DFT results

GGA-PBEsol run on monoclinic (P21/c) ZrO2 with Si on 6.25% of the cation sites and Ti on 6.25% of the cation sites, stress-free, one quasi-random Zr28Si2Ti2O64 cell (remark: the monoclinic phase is strongly distorted) finished: mean static relative permittivity at constant strain = 21.4, lowest principal low-frequency permittivity at constant strain, electronic plus ionic = 18.0, middle eigenvalue of the static dielectric tensor at fixed strain = 21.9, highest principal static relative permittivity at constant strain = 24.1
r²SCAN+rVV10 run on polar orthorhombic (Pca21) Hf0.5Zr0.5O2 with La on 12.5% of the cation sites and compensating vacancies on 3.12% of the O sites, (111) film at 0% biaxial strain, one quasi-random Hf14Zr14La4O62 cell (remark: not checked against measurements) finished: mean static relative permittivity at constant strain = 27.8, ε_⊥ (static, normal to the film plane, fixed strain) = 26.5, average high-frequency dielectric constant ε_∞ = 4.80, κ along the long axis a (static, fixed strain) = 24.5, ε_22^S (static) = 26.1, low-frequency dielectric constant along [001], the polar axis, at constant strain = 32.8
r²SCAN run on tetragonal (P42/nmc) ZrO2 with La on 6.25% of the cation sites and compensating vacancies on 1.56% of the O sites, clamped to the polar phase's (001) plane at 0% biaxial strain, in its own lowest orientation, one quasi-random Zr30La2O63 cell (remark: the same calculation in r2SCAN+rVV10 missed its lab check; functionals disagree widely) finished: mean static relative permittivity at constant strain = 79.5, clamped static out-of-plane κ for a fourfold axis lying in the film plane = 95.6, lowest principal low-frequency permittivity at constant strain, electronic plus ionic = 20.1, middle eigenvalue of the static dielectric tensor at fixed strain = 73.9, highest principal static relative permittivity at constant strain = 144.6
GGA-PBEsol run on Al/V co-substituted Pca2₁ HfO2 (Al on 6.25% of cation sites, V on 6.25% of cation sites), stress-free, Hf28Al2V2O64 SQS supercell, one configuration finished: mean static relative permittivity at constant strain = 29.7, κ along the long axis a (static, fixed strain) = 21.5, ε_22^S (static) = 32.2, low-frequency dielectric constant along [001], the polar axis, at constant strain = 35.5
HSE run on Y/Nb co-substituted Pca2₁ Hf0.5Zr0.5O2 (Y on 12.5% of cation sites, Nb on 12.5% of cation sites), stress-free, Hf12Zr12Y4Nb4O64 SQS supercell, one configuration finished: mean static relative permittivity at constant strain = 26.0, κ along the long axis a (static, fixed strain) = 21.4, ε_22^S (static) = 28.0, low-frequency dielectric constant along [001], the polar axis, at constant strain = 28.6
r²SCAN+rVV10 with PBEsol's Born charges and ε∞ run on perovskite SrTiO3 with 7 Sr replaced by Ca in a supercell of 8 formula units, one quasi-random cell, stress-free, space group Pm, pseudocubic axes a ≤ b ≤ c, single domain at 0 K and fixed strain (remark: this method missed its lab check; a very soft mode makes the permittivity uncertain along one axis; functionals disagree over twofold along one direction; functionals disagree on how polar it is; the cell is polar, so this may be a frozen ferroelectric's response; omits the quantum motion that keeps real SrTiO3 non-polar) finished: mean static dielectric constant ε_0 = 458, static ε_r (E ∥ a) = 343, total (electronic + ionic) dielectric constant along b = 760, ε_c(0) = 270
DFT-LDA run on P21/c HfO2 with 3.12% of the cations replaced by Ba, charge-balanced by O vacancies at 1.56% site concentration, -2% biaxial strain relative to the polar phase's (001) plane, lowest-energy orientation for this phase, one Hf31BaO63 SQS cell (remark: not checked against measurements) finished: mean static relative permittivity at constant strain = 16.9, static ε^S_33 in the film frame, long axis along the normal and twofold axis in the plane = 14.8, average high-frequency dielectric constant ε_∞ = 5.03, lowest principal low-frequency permittivity at constant strain, electronic plus ionic = 14.3, middle eigenvalue of the static dielectric tensor at fixed strain = 17.9, highest principal static relative permittivity at constant strain = 18.6
GGA-PBEsol run on Hf0.5Zr0.5O2 in the monoclinic P21/c phase with cation-site fractions of 6.25% Y and 3.12% Ce and a compensating O-site vacancy fraction of 1.56%, stress-free, Zr15Hf14Y2CeO63 SQS supercell, one configuration finished: mean static relative permittivity at constant strain = 19.6, lowest principal low-frequency permittivity at constant strain, electronic plus ionic = 16.7, middle eigenvalue of the static dielectric tensor at fixed strain = 20.0, highest principal static relative permittivity at constant strain = 22.0
DFT-LDA run on polar orthorhombic (Pca21) HfO2 with Sc on 12.5% of the cation sites and F on 6.25% of the anion sites, stress-free, one quasi-random Hf28Sc4O60F4 cell finished: mean static relative permittivity at constant strain = 20.0, κ along the long axis a (static, fixed strain) = 18.2, ε_22^S (static) = 21.2, low-frequency dielectric constant along [001], the polar axis, at constant strain = 20.8
GGA-PBEsol run on tetragonal P42/nmc HfO2 with Ti substituting 6.25% of the cations, -1% biaxial strain relative to the polar phase's (111) plane, lowest-energy orientation for this phase, one Hf30Ti2O64 SQS cell (remark: the same calculation in r2SCAN+rVV10 missed its lab check; the tetragonal cell is distorted, and is tetragonal only on average; linear only in small fields) finished: mean static relative permittivity at constant strain = 34.7, out-of-plane static dielectric constant (constant strain, fourfold axis ~55° from the surface normal) = 31.9, lowest principal low-frequency permittivity at constant strain, electronic plus ionic = 19.4, middle eigenvalue of the static dielectric tensor at fixed strain = 37.1, highest principal static relative permittivity at constant strain = 47.6
r²SCAN run on P21/c Hf0.5Zr0.5O2 with 12.5% of the cations replaced by Sc, charge-balanced by O vacancies at 3.12% site concentration, 0% biaxial strain relative to the polar phase's (001) plane, lowest-energy orientation for this phase, one Hf14Zr14Sc4O62 SQS cell (remark: not checked against measurements) finished: mean static relative permittivity at constant strain = 18.1, static ε^S_33 in the film frame, long axis along the normal and twofold axis in the plane = 16.0, average high-frequency dielectric constant ε_∞ = 4.62, lowest principal low-frequency permittivity at constant strain, electronic plus ionic = 15.5, middle eigenvalue of the static dielectric tensor at fixed strain = 19.2, highest principal static relative permittivity at constant strain = 19.6
GGA-PBEsol run on polar orthorhombic (Pca21) HfO2 with La on 12.5% of the cation sites and compensating vacancies on 3.12% of the O sites, (001) film, 0% epitaxial strain, one Hf28La4O62 SQS supercell (remark: not checked against measurements) finished: mean static relative permittivity at constant strain = 25.5, ε_⊥ (static, normal to the film plane, fixed strain) = 28.1, average high-frequency dielectric constant ε_∞ = 5.06, κ along the long axis a (static, fixed strain) = 22.8, ε_22^S (static) = 25.6, low-frequency dielectric constant along [001], the polar axis, at constant strain = 28.1
HSE run on P21/c ZrO2 with 6.25% of the cations replaced by Ca, charge-balanced by O vacancies at 3.12% site concentration, stress-free, Zr30Ca2O62 SQS supercell, one configuration finished: mean static relative permittivity at constant strain = 19.1, lowest principal low-frequency permittivity at constant strain, electronic plus ionic = 16.6, middle eigenvalue of the static dielectric tensor at fixed strain = 19.8, highest principal static relative permittivity at constant strain = 21.0
DFT-LDA run on Ce-doped monoclinic ZrO2 (P21/c) with 6.25% of cation sites substituted, +1% biaxial strain relative to the polar phase's (111) plane, lowest-energy orientation for this phase, one Zr30Ce2O64 SQS cell (remark: not checked against measurements) finished: mean static relative permittivity at constant strain = 21.9, static permittivity normal to the film at fixed strain, with its long axis at about 55° to the film's normal, its twofold axis at about 55° to the film's normal and the normal within its obtuse angle = 22.9, average high-frequency dielectric constant ε_∞ = 5.66, lowest principal low-frequency permittivity at constant strain, electronic plus ionic = 19.9, middle eigenvalue of the static dielectric tensor at fixed strain = 22.1, highest principal static relative permittivity at constant strain = 23.8
HSE run on polar orthorhombic (Pca21) ZrO2 with Sm on 18.8% of the cation sites and compensating vacancies on 4.69% of the O sites, stress-free, Zr26Sm6O61 SQS supercell, one configuration (remark: the polar phase is strongly distorted; linear only in small fields) finished: mean static relative permittivity at constant strain = 29.9, κ along the long axis a (static, fixed strain) = 22.6, ε_22^S (static) = 28.6, low-frequency dielectric constant along [001], the polar axis, at constant strain = 38.6
DFT-LDA run on tetragonal ZrO2 in P42/nmc with La at 6.25% and Al at 6.25% of the cation sites and O vacancies at 3.12% of the O sites for charge neutrality, stress-free, Zr28La2Al2O62 SQS supercell, one configuration (remark: the same calculation in r2SCAN+rVV10 missed its lab check; the tetragonal cell is distorted, and is tetragonal only on average) finished: mean static relative permittivity at constant strain = 27.7, lowest principal low-frequency permittivity at constant strain, electronic plus ionic = 23.9, middle eigenvalue of the static dielectric tensor at fixed strain = 29.0, highest principal static relative permittivity at constant strain = 30.3
DFT-LDA run on 8-formula-unit CaTiO3 perovskite supercell with 3 Y substituted for Ca and 3 Al for Ti, single SQS cell clamped at its stress-free shape and volume, P1 space group, pseudocubic setting with a ≤ b ≤ c, one domain, T = 0 K (remark: the same calculation in r2SCAN+rVV10 missed its lab check; the perovskite cell's tilts and polarity may come from its cation order; the cell is polar, so this may be a frozen ferroelectric's response; r2SCAN+rVV10 overestimates undoped CaTiO3's permittivity) finished: mean static dielectric constant ε_0 = 45.7, static ε_r (E ∥ a) = 47.3, total (electronic + ionic) dielectric constant along b = 54.9, ε_c(0) = 35.0
GGA-PBEsol run on Zr-doped rutile TiO2 (3 Zr replacing Ti in 8 formula units), T = 0 K, constant strain, monodomain, one unstressed quasi-random cell of Cm symmetry, axes as in the ideal rutile cell with a ≤ b (remark: the same calculation in r2SCAN+rVV10 missed its lab check; the cell is polar, so this may be a frozen ferroelectric's response; undoped rutile TiO2 comes out much too soft) finished: mean static dielectric constant ε_0 = 78.1, static ε_r (E ∥ a) = 70.4, total (electronic + ionic) dielectric constant along b = 65.2, ε_c(0) = 98.6
DFT-LDA run on t-Hf0.5Zr0.5O2:Lu (P42/nmc) with 18.8% Lu on the cation sublattice and 4.69% charge-compensating V_O on the O sublattice, stress-free, Hf13Zr13Lu6O61 SQS supercell, one configuration (remark: the same calculation in r2SCAN+rVV10 missed its lab check; nearer to cubic than to tetragonal) finished: mean static relative permittivity at constant strain = 30.1, lowest principal low-frequency permittivity at constant strain, electronic plus ionic = 28.0, middle eigenvalue of the static dielectric tensor at fixed strain = 28.0, highest principal static relative permittivity at constant strain = 34.4
HSE run on P21/c Hf0.75Zr0.25O2 with 6.25% of the cations replaced by Ga, charge-balanced by O vacancies at 1.56% site concentration, stress-free, Hf23Zr7Ga2O63 SQS supercell, one configuration finished: mean static relative permittivity at constant strain = 17.4, lowest principal low-frequency permittivity at constant strain, electronic plus ionic = 15.0, middle eigenvalue of the static dielectric tensor at fixed strain = 17.9, highest principal static relative permittivity at constant strain = 19.4
DFT-LDA run on tetragonal P42/nmc Hf0.5Zr0.5O2 with Ti substituting 6.25% of the cations, +1% biaxial strain relative to the polar phase's (001) plane, lowest-energy orientation for this phase, one Hf15Zr15Ti2O64 SQS cell (remark: the same calculation in r2SCAN+rVV10 missed its lab check; the tetragonal cell is distorted, and is tetragonal only on average) finished: mean static relative permittivity at constant strain = 33.4, clamped static out-of-plane κ for a fourfold axis lying in the film plane = 42.2, lowest principal low-frequency permittivity at constant strain, electronic plus ionic = 19.2, middle eigenvalue of the static dielectric tensor at fixed strain = 37.1, highest principal static relative permittivity at constant strain = 43.7
DFT-LDA run on P21/c Hf0.25Zr0.75O2 with 12.5% of the cations replaced by Y, charge-balanced by O vacancies at 3.12% site concentration, stress-free, Zr21Hf7Y4O62 SQS supercell, one configuration finished: mean static relative permittivity at constant strain = 18.5, lowest principal low-frequency permittivity at constant strain, electronic plus ionic = 16.0, middle eigenvalue of the static dielectric tensor at fixed strain = 18.9, highest principal static relative permittivity at constant strain = 20.6
GGA-PBEsol run on Al–Sc co-doped polar o-phase Hf0.5Zr0.5O2 (Pca2_1) with Al on 6.25% and Sc on 6.25% of cation sites, compensated by vacancies on 3.12% of O sites, stress-free, Hf14Zr14Al2Sc2O62 SQS supercell, one configuration (remark: a more distorted form of the stress-free polar phase is lower) finished: mean static relative permittivity at constant strain = 27.7, κ along the long axis a (static, fixed strain) = 22.0, ε_22^S (static) = 27.2, low-frequency dielectric constant along [001], the polar axis, at constant strain = 33.9
GGA-PBEsol run on rutile modification of TiO2, (101) film at -2% biaxial strain, space group P21/c, the ideal rutile cell's axes, single domain at 0 K and fixed strain (remark: the same calculation in r2SCAN+rVV10 missed its lab check; functionals disagree over twofold along one direction; undoped rutile TiO2 comes out much too soft) finished: mean static dielectric constant ε_0 = 325, out-of-plane static dielectric constant = 570, static ε_r (E ∥ a) = 294, total (electronic + ionic) dielectric constant along b = 218, ε_c(0) = 463